{"compound": "Pd6InCd2MgSi2", "space_group": "R3m", "method": "PBEsol", "elastic modulus C33 [GPa]": 256.9, "elastic modulus C44 [GPa]": 40.28, "largest normal-mode wavenumber at the simulation cell's Brillouin-zone center [1/cm]": 421.1, "ν (Hill average)": 0.353, "vL (polycrystal) [km s⁻¹]": 4.757, "transverse acoustic velocity vT in polycrystalline form [km s⁻¹]": 2.265}
{"compound": "Rb4SSe", "space_group": "R-3m", "method": "PBEsol", "elastic modulus C33 [GPa]": 25.35, "elastic modulus C44 [GPa]": 8.40, "ν (Hill average)": 0.304, "vL (polycrystal) [km s⁻¹]": 2.900, "transverse acoustic velocity vT in polycrystalline form [km s⁻¹]": 1.538, "elastic Debye temperature θD [K]": 149.8}
{"compound": "PtRuCaSi2", "space_group": "I-4m2", "method": "HSE06", "elastic modulus C33 [GPa]": 215.4, "elastic modulus C44 [GPa]": 82.00, "ν (Hill average)": 0.228, "vL (polycrystal) [km s⁻¹]": 5.829, "transverse acoustic velocity vT in polycrystalline form [km s⁻¹]": 3.460, "elastic Debye temperature θD [K]": 446.0}
{"compound": "Zr3Te2", "space_group": "I4/mmm", "method": "optPBE-vdW", "elastic modulus C33 [GPa]": 34.66, "elastic modulus C44 [GPa]": 17.32, "ν (Hill average)": 0.213}
{"compound": "NiZrSi4", "space_group": "R-3m", "method": "PBEsol", "elastic modulus C33 [GPa]": 295.2, "elastic modulus C44 [GPa]": 97.66, "ν (Hill average)": 0.273, "vL (polycrystal) [km s⁻¹]": 7.171, "transverse acoustic velocity vT in polycrystalline form [km s⁻¹]": 4.007, "elastic Debye temperature θD [K]": 533.5}
{"compound": "La3As2P", "space_group": "P-3m1", "method": "HSEsol", "elastic modulus C33 [GPa]": 122.8, "elastic modulus C44 [GPa]": 62.78, "ν (Hill average)": 0.238, "vL (polycrystal) [km s⁻¹]": 4.901, "transverse acoustic velocity vT in polycrystalline form [km s⁻¹]": 2.874, "elastic Debye temperature θD [K]": 311.7}
{"compound": "ScY2AgC", "space_group": "P4/mmm", "method": "PBEsol", "elastic modulus C33 [GPa]": 192.3, "elastic modulus C44 [GPa]": 45.17, "ν (Hill average)": 0.266, "vL (polycrystal) [km s⁻¹]": 5.266, "transverse acoustic velocity vT in polycrystalline form [km s⁻¹]": 2.973, "elastic Debye temperature θD [K]": 357.0}
{"compound": "Ru3Sb2", "space_group": "P-3m1", "method": "PBEsol", "elastic modulus C33 [GPa]": 239.1, "elastic modulus C44 [GPa]": 49.80, "ν (Hill average)": 0.357, "vL (polycrystal) [km s⁻¹]": 5.031, "transverse acoustic velocity vT in polycrystalline form [km s⁻¹]": 2.373, "elastic Debye temperature θD [K]": 306.1}